Simulation summary

At the r²SCAN level, a (211) slab of manganocolumbite (manganese(II) niobate) shows a surface formation energy of 1.0 J/m2.
According to r²SCAN, a (100) slab of orthorhombic TiTa$_3$Si$_2$ in Fmm2, #42 has a surface formation energy of 2.7 J/m2.
According to r²SCAN, a (001) slab of orthorhombic Sc$_6$CoRu$_5$ in Immm, #71 has a surface formation energy of 1.9 J/m2.
According to r²SCAN, a (121) slab of titania-II has a surface formation energy of 1.2 J/m2. When TiO2 (rutile, P42/mnm) is measured, the mean surface energy is 2.2 J/m² (surface enthalpy).